Simulation summary

1. Hg₃Cd₃S₂Te₄ (P3m1): r2SCAN meta-GGA elastic constant C44 11.28 GPa, Poisson's ratio (Hill average) 0.363, longitudinal speed of sound in a polycrystal 3.076 km/s, transverse speed of sound in a polycrystal 1.425 km/s, elastic Debye temperature 150.4 K
2. In₃BP₄ (R3m): PET-MAD-S 1.6 (machine-learned potential) elastic constant C44 31.39 GPa, Poisson's ratio (Hill average) 0.328, Vickers hardness (empirical estimate) 4.510 GPa, longitudinal speed of sound in a polycrystal 5.093 km/s, transverse speed of sound in a polycrystal 2.580 km/s, elastic Debye temperature 306.5 K
3. Cu₂LaO₄ (I4₁/a): SevenNet-l3i5 (machine-learned potential) elastic constant C44 40.53 GPa, Poisson's ratio (Hill average) 0.366, longitudinal speed of sound in a polycrystal 5.539 km/s, transverse speed of sound in a polycrystal 2.545 km/s, elastic Debye temperature 369.7 K
4. BeHg₅S₃Se₃ (P3m1): PET-OMat-S (machine-learned potential) elastic constant C44 14.05 GPa, Poisson's ratio (Hill average) 0.366, longitudinal speed of sound in a polycrystal 3.078 km/s, transverse speed of sound in a polycrystal 1.413 km/s, elastic Debye temperature 158.9 K